Simulation summary

Crystal & Case & Theory & Remark & Result \\
\hline
an isolated pair of neutral Ti and Co atoms & lowest electronic state found, relative to the separate atoms & scalar-relativistic MP2 & not checked against measurements; less sure, as one determinant describes the pair poorly; far from CCSD(T), as second order isn't enough & interaction energy at a separation of 1.2 Å 9.051 eV; interaction energy at a separation of 1.3 Å 0.213 eV; interaction energy at a separation of 1.5 Å -6.427 eV; interaction energy at a separation of 1.6 Å -5.519 eV \\
OH-terminated amorphous SiO$_{2}$ (4.1 OH nm⁻²) & reaction OH* + nPrCOOH → C4H7O2* + H2O (nPrCOOH = butanoic acid), 1.45 nm² supercell & r2SCAN+rVV10 & one patch of a glass that a learned potential made; the slab has a lower form & Bader atomic charge of the Si atom taking part in the reaction, at the transition state 3.36 e; Bader atomic charge of the H atom taking part in the reaction, at the transition state 0.66 e \\